Calculated properties

CuPb2As3 (Cc), +3% biaxial strain in the (010) plane, other dimensions held by DFT (r2SCAN) → lowest optical phonon at the zone centre (negative if imaginary) 39.15 cm⁻¹
Ca1 Ge2 In2 (C2/m) by rev-vdW-DF2 → density of states within about 0.4 eV of the Fermi level 0.174 states/eV per atom